Bi on In's site in bixbyite In2O3 in Ia-3 (charge +1, spin 1/2, on the In site with 6 O at a mean 2.19 Å, about C2 symmetry, nucleus: In with 6 O at 2.12 to 2.26 Å, 3.42 Å from the atom with the most spin, mean of 2 alike) was studied in r2SCAN on HSE06 geometries (remark: the isotropic part lacks core polarization), where its isotropic ¹¹⁵In hyperfine coupling a equals -8.75 MHz and its axial ¹¹⁵In hyperfine coupling b (A∥ = a + 2b) equals 0.18 MHz.
A metal with a share of the trapped electrons at an O vacancy (charge 0) in a-InGaZnO (In:Ga:Zn = 2:1:1) was studied in LAK ΔSCF on r2SCAN geometries (remark: not checked against measurements; a learned potential made the glass; some sites may ionize in a larger cell), where its core-level Zn 2p binding-energy shift (relative to its element's mean in the defect-free film, mean over 6 sites where that is Zn) equals 0.09 eV, its core-level Zn 2p binding-energy shift (relative to its element's mean in the defect-free film, lowest of 6 sites where that is Zn) equals -0.38 eV, its core-level Zn 2p binding-energy shift (relative to its element's mean in the defect-free film, highest of 6 sites where that is Zn) equals 0.48 eV and its scatter (1σ) of the core-level Zn 2p binding-energy shift (over 6 sites where that is Zn) equals 0.37 eV.
a single nitrogen vacancy near the interface of fully strained Al₀.₅Ga₀.₅N on (0001)-oriented GaN (1.6 Å into the GaN from interface 1, the Ga face, (0001), of GaN against Al0.5Ga0.5N, at a site bonded to 4 Ga) was studied in HSE06 (remark: one site in one model), where its net spin moment (charge state +1) equals 0.00 μB and its shortest distance across the vacancy, Ga-Ga (charge state +1) equals 3.19 Å.
The reaction Al* + 3 F* + SiBr4(g) → Al vacancy + AlF2Br(g) + SiFBr3(g) at a top Al atom (originally bonded to 6 F) on (01-12) surface of α-AlF₃ at its hexacoordinate site (1.92 nm² cell) was studied in r2SCAN+rVV10 (remark: this method missed its lab check on which materials etch), where its overall reaction energy per atom removed equals 5.43 eV.
Within GGA-PBEsol, the band of the antisymmetric W-F stretch of F bonded to W (the higher in wavenumber of 2 such; 2 modes per cell) at the reacting site after the step O-WF5* + H2O → O-WF4(OH)* + HF (earlier: WF6 binds at O-H and loses F as HF) on a-InGaZnO₄ (6.9 OH/nm²) (1.2 nm² cell) (remark: not checked against measurements; one small patch, and a learned potential made the glass; the product may have lower forms; less sure, as it couples to atoms that were held; rough, from few k-points) is found to have an infrared intensity (per cell, summed over both in-plane directions) of 280 km/mol.
The defect pair of manganese and off-center fluorine, each replacing one cobalt atom, in Co in Fm-3m, cubic (108-site supercell, 4.25 Å apart, on lattice sites 3.51 Å apart, sharing no host neighbours, F beside 4 Co) was studied in r²SCAN, where its shortest F-Co distance equals 2.09 Å and its displacement of F off the lattice site equals 0.74 Å.
Ta in Im-3m (in shear on (123) along [-1-11], other stresses relaxed) was studied in r²SCAN, where its true shear stress (at 1.4% shear strain) equals 0.78 GPa, its true shear stress (at 3.5% shear strain) equals 1.99 GPa, its true shear stress (at 7% shear strain) equals 3.89 GPa, its true shear stress (at 10.5% shear strain) equals 5.24 GPa and its true shear stress (at 14% shear strain) equals 5.75 GPa.
Within r2SCAN on r2SCAN+rVV10 geometries, the reaction B-N + HCl → B-Cl + H-N of one molecule with one B-N bond in threefold-coordinated (sp²) amorphous BN (at one 1.44 Å bond picked as typical, with the attacked B bonded to 3 N, and the leaving N to 3 B at angles of 110° and 119° to the bond) (remark: barely checked against measurements; the glass is a bond-switching model; probably about 0.2 eV too low, to judge by coupled cluster on molecules; the highest of 2 saddles; a higher saddle may lie on the way) is found to have a transition-state energy (relative to the free gas and the empty glass) of 2.49 eV and an activation barrier (from the molecule's lowest state beside the bond) of 1.86 eV.
Within HSE06, the point defect Coᵢ in zinc-blende SiGe in F-43m, cubic (an ordered alloy, charge +1, spin 1, about Td symmetry) is found to have a net spin on all the Co atoms of 1.85 electrons, a net spin on all the Ge atoms of -0.03 electrons and a net spin on all the Si atoms of 0.18 electrons.
Within r2SCAN on HSE06 geometries, interstitial Ta in alpha-Al2O3 in R-3c (charge 0, spin 1/2, about C1 symmetry, nucleus: Al with 5 O at 1.78 to 2.06 Å, 2.31 Å from the atom with the most spin) is found to have a quadrupole coupling eQVzz/h of ²⁷Al of -12.2 MHz and a net spin on the atom (in its Voronoi cell) of 0.013 electrons.
polar orthorhombic (Pca21) HfO2 with Si on 6.25% of the cation sites and Sn on 6.25% of the cation sites (stress-free, one quasi-random Hf28Si2Sn2O64 cell, uniform polarization reversal with the polar and spacer layers swapping roles) was studied in r2SCAN+rVV10 (remark: the polar phase is strongly distorted), where its volume per cation site (at the transition state) equals 34.35 Å³ and its calculated band gap (at the transition state) equals 4.87 eV.
The band of the Hf-O stretch of O bonded to two Hf (mixed with the antisymmetric Hf-O stretch of O bonded to three Hf; skeletal bend at Hf bonded to Cl and four O; one mode per cell) at the reacting site after the step O-H* + (O)2HfCl2* → (O)3HfCl* + HCl (earlier: HfCl4 binds at O-H and loses Cl as HCl, then the grafted group loses Cl as HCl to another O-H; one surface proton had also moved) on hydroxylated m-HfO₂(001) with 7.6 bridging OH/nm² (1.1 nm² cell) was studied in r2SCAN+rVV10 (remark: not checked against measurements; the product may have lower forms; less sure, as it couples to atoms that were held), where its infrared intensity (per cell, field normal to the surface) equals 6.3 km/mol.
Within r²SCAN, an In atom (bonded to 5 O; 3.22 Å from the defect) at an O vacancy (charge 0; the missing O was bonded to 3 In; nearest metals In at 1.7 Å, In at 2.0 Å, In at 2.2 Å, In at 3.2 Å and In at 3.3 Å) in amorphous oxide of In and Ga in the atomic ratio 2:1 (remark: not checked against measurements; a learned potential made the glass; with the core hole its sign may differ) is found to have an initial-state In 1s binding-energy shift (relative to its element's mean in the defect-free film) of 0.34 eV and an initial-state In 1s binding-energy shift (relative to the same atom without the defect) of 0.11 eV.
Within HSE06, wurtzite ZnS with 50% Cd on the cation sublattice (stress-free, one quasi-random Zn24Cd24S48 cell) (remark: not checked against measurements) is found to have a static permittivity perpendicular to c (at fixed strain) of 8.47, a static permittivity along c (at fixed strain) of 9.01, an optical permittivity perpendicular to c of 5.11 and an optical permittivity along c of 5.19.
Within r2SCAN+rVV10, a single manganese atom on the (111) face of iridium (unreacted with the surface) (remark: this method missed its lab check) is found to have a binding energy against the free atom (positive if bound) of 3.95 eV.
the reaction of one Ni(CH₂CHCH₂)₂, one AlI₃ and 5/2 H₂, all in the gas phase, to give one solid NiAl plus 2 gaseous CH₃CHCH₂ and 3 gaseous HI was studied in optB88-vdW//rev-vdW-DF2 (remark: this method missed its lab check, putting depositions too far uphill), where its electronic reaction energy equals -0.02 eV, its reaction free energy with each gas at 1 bar (200 °C) equals -0.49 eV, its reaction free energy with each gas at 1 bar (300 °C) equals -0.61 eV and its reaction free energy with each gas at 1 bar (400 °C) equals -0.73 eV.
The reaction N (adatom) + Si (top layer) → N (top layer) + Si (adatom) (incorporation of an adatom) on clean Si(001)-2×1, strained by +3.0% in its plane (2.51 nm² cell) was studied in HSE06-D3(BJ)//r2SCAN+rVV10 (remark: not checked against measurements; a bare dimer is flat rather than buckled in some state; its electronic state is in doubt; on this stretched face a flat dimer may be lower), where its incorporation energy (negative if favourable) equals 0.28 eV.
Within transition-state theory on PBEsol with r2SCAN+rVV10's prefactor, a single Nb adatom at an A step (with a square microfacet) of Re(0001) (remark: the same calculation in r2SCAN+rVV10 missed its lab check on barriers) is found to have a rate per path of hopping along the step's foot (25 °C) of 6300 s⁻¹, a rate per path of hopping along the step's foot (100 °C) of 370000 s⁻¹, a rate per path of hopping along the step's foot (250 °C) of 3.7e+07 s⁻¹ and a rate per path of hopping along the step's foot (400 °C) of 4.9e+08 s⁻¹.
Pt(PF₃)₂(ads) → Pt(PF₃)(ads) + PF₃(ads) on Pt(111) was studied in r2SCAN+rVV10//rev-vdW-DF2 (remark: the same calculation in rev-vdW-DF2 missed its lab check; the barrier may be far too high, as the top wasn't joined to the reactant; no saddle, as the path falls straight to the products), where its energy of the proposed path's top above the adsorbed reactant equals 0.24 eV.
The reaction Zr(NMe2)4 → Zr(NMe2)3* + NMe2* (dissociative adsorption) on bare TiN(100) (1.16 nm² cell) was studied in transition-state theory on rev-vdW-DF2//r2SCAN+rVV10 (remark: r2SCAN+rVV10 missed its lab check on barriers; crowded by its periodic images; its electronic state is in doubt), where its log10 of the rate constant of crossing the barrier in s⁻¹ (from the adsorbed state, 100 °C) equals -1.8, its log10 of the rate constant of crossing the barrier in s⁻¹ (from the adsorbed state, 200 °C) equals 1.3, its log10 of the rate constant of crossing the barrier in s⁻¹ (from the adsorbed state, 300 °C) equals 3.3 and its log10 of the rate constant of crossing the barrier in s⁻¹ (from the adsorbed state, 400 °C) equals 4.7.
An O atom (neighbours Zn at 1.97 Å (which has 4 O), Zn at 1.99 Å (4 O), In at 2.14 Å (6 O), In at 2.21 Å (5 O)) in a-InGaZnO (In:Ga:Zn = 3:1:2) (defect-free, quenched sample 5, 1 eV broadening, energy scale calibrated to ZnO's measured peak) was studied in LAK with a full core hole on r2SCAN geometries (remark: such values missed their lab check; a learned potential made the glass), where its onset of the O K-edge absorption (where the cross-section reaches 0.25 Mb) equals 532.15 eV, its centroid of the O K-edge absorption (over 528 to 548 eV) equals 538.19 eV, its peak energy of the O K-edge absorption (1st of 2 peaks) equals 533.9 eV and its peak energy of the O K-edge absorption (2nd of 2 peaks) equals 537.0 eV.
Within RPBE, a single Ta adatom at a B step (with a triangular microfacet) of Rh(111) (remark: the same calculation in r2SCAN+rVV10 missed its lab check on metal adatoms; the adatom is metastable, as it's lower once it enters or rearranges the surface) is found to have an adsorption energy at the step's foot, from the free atom (negative if bound) of -8.078 eV.
The point defect Hf_Sn in alpha-SnO in P4/nmm, tetragonal was studied in DD-RSH-CAM (remark: an unsure finite-size correction; spin-orbit coupling matters here, and is left out; a charge may not be stable; less sure for a partly filled d or f shell; the host's gap may be too wide; this method missed its lab check), where its transition level above valence band (+2/+1) equals 0.23 eV and its transition level below conduction band (+2/+1) equals 0.33 eV.
N diffusion along the Mo Σ13(510)[001] symmetric tilt GB (bcc) was studied in GGA-PBEsol (remark: the same calculation in r2SCAN missed its lab check), where its migration barrier of the interstitial N (along [001]) equals 0.79 eV and its migration barrier of the interstitial N (along [1-50]) equals 2.41 eV.